When Sn_C in zirconium carbide (ZrC) (#225) is calculated with PBEsol on r²SCAN geometries (remark: not checked against measurements), the heat of solution of tin (references: bulk Sn, diamond-phase carbon) is 5.47 eV.

We ran HSE06 on r²SCAN geometries on an extra Sb atom in amorphous Si3N4 (charge +2, Fermi level at mid-gap, mean over cells' lowest sites) (remark: not checked against measurements; a learned potential made the glass; the guest binds to a flaw of the glass in some cells) and found that its solution energy relative to an isolated Sb atom is 1.30 eV.